Calculated properties

1. Sr₂GeVO₆ in P3̄m1: SevenNet-l3i5 (machine-learned potential) (remark: without LO-TO splitting) highest optical phonon frequency at Γ 662 cm⁻¹
2. indium gallium phosphide InGaP₂ in P3m1, +5.4% shear, axes [11̄00] and [112̄0]: DFT (PBEsol) nearest-neighbor distance averaged over all atoms 2.398 angstrom, minimum distance from In to its nearest neighbors 2.487 angstrom, maximum first-shell bond length around indium 2.544 angstrom
3. barium bismuth oxide Ba₂Bi₂O₅ in P2₁/c: BLYP theoretical direct band gap 2.088 eV
4. PbSi₂CGe₂ in Imm2, fixed SnSi₂CGe₂ cell: r2SCAN meta-GGA nearest-neighbor distance averaged over all atoms 2.106 angstrom, Pb-site bond length averaged over the 2 nearest neighbours 2.349 angstrom
5. titanium ruthenium oxide TiRu₃O₈ in P2/m: DFT (PBEsol) minimum distance from O to its nearest neighbors 1.916 angstrom, maximum first-shell bond length around oxygen 1.982 angstrom
6. tungsten ditelluride, free-standing 2D crystal, both in-plane lattice constants changed by +0.8%: DFT (PBE) VBM depth below vacuum 4.73 eV
7. tantalum tungsten molybdenum telluride TaWMo₂Te₈ in P3m1: vdW-DF2 (remark: doubtful: it includes the strain energy of another functional's geometry) E_f 0.09 eV atom⁻¹
8. hafnium tungsten oxide HfWO₅ in Pm, uniaxially strained by +2.4% along [001], zero transverse strain: DFT (PBEsol) theoretical direct band gap 0.932 eV